Computed values

ZnSiAsP in Cc, monoclinic, As monovacancy; DD-RSH-CAM; trap level Et − Ev (0/+) 0.71 eV; trap depth Ec − Et (0/+) 1.13 eV; trap level Et − Ev (-/0) 1.06 eV; trap depth Ec − Et (-/0) 0.77 eV